{"compound": "Pb1 S2 Sn1", "space_group": "P4mm", "method": "HSE06@PBE", "calculated band gap [eV]": 0.7, "observed": "Pb1 S2 Sn1 (Pnma): optical gap = 1.05 eV"}
{"compound": "Co1 Ge1 Ni2 Si2", "space_group": "Pm", "system": "(001) in-plane biaxial strain of +3%", "method": "PBEsol", "volume [Å³ per atom]": 12}
{"compound": "Al1 Ga3 N4", "space_group": "R-3m", "system": "fixed Sc3AlN4 cell", "method": "r2SCAN", "mean distance to the nearest neighbour [Å]": 2.187, "mean distance from the Ga site to its 6 nearest neighbours [Å]": 2.210}
{"compound": "MoSSe", "system": "sheet", "method": "PBE", "calculated smallest direct gap [eV]": 1.552}